First-principles data

compound & space group & case & theory & remark & surface energy [J/m2] & observed \\
\hline
orthorhombic ScPt₂Si & No. 63 & (010)-oriented surface, film 4.9 angstroms in thickness & PET-OMat-S (machine-learned potential) & - & 1.60 & - \\
tetragonal In₂AlN₃ & No. 119 & (100)-oriented surface, film 6.7 angstroms in thickness & PBEsol & - & 1.67 & - \\
Co4Pd3 & Immm & (100) surface, 5.2 Å film & PET-OMat-S (machine-learned potential) & - & 1.83 & - \\
rhombohedral Fe₄CoGa₂ & No. 166 & (0001)-oriented surface, film 5.8 angstroms in thickness & PBEsol & - & 2.64 & - \\
Co & Fm-3m & (111) surface, 4.0 Å film & LDA & - & 2.62 & Co (Fm-3m): mean surface energy = 1.95 J/m² (solid at melting point) \\
orthorhombic Ca₆Zn₅Ga & No. 65 & (010)-oriented surface, film 15.3 angstroms in thickness & PBEsol & - & 0.74 & - \\
V5Al & Cmmm & (100) surface, 6.4 Å film & r2SCAN & - & 2.63 & - \\
Ti2RhNiSb2 & R3m & (11-20) surface, 4.2 Å film & LDA & doubtful: it includes the strain energy of another functional's geometry & 1.70 & - \\
CaVB4 & P6/mmm & (11-20) surface, 9.1 Å film & PBEsol & - & 2.28 & - \\
monoclinic Ni₃Cu₇ & No. 12 & (110)-oriented surface, film 10.2 angstroms in thickness & LDA & doubtful: it includes the strain energy of another functional's geometry & 2.72 & - \\
CsAu2F7 & C2/c & (001) surface, 9.4 Å film & r2SCAN & - & 0.11 & - \\
orthorhombic ZrCoGe & No. 62 & (010)-oriented surface, film 5.8 angstroms in thickness & MACE-MPA-0 (machine-learned potential) & - & 2.06 & - \\